1. Cd₂HgMgSe₄ (Pmm2): HSE06 formation enthalpy -0.81 eV atom⁻¹